First-principles data

compound	space group	method	electron mass parallel to the c-axis [mₑ]	electron effective mass along the b axis [mₑ]	me*[100] [mₑ]
BPS4	I222	r2SCAN+rVV10	0.79	0.81	2.8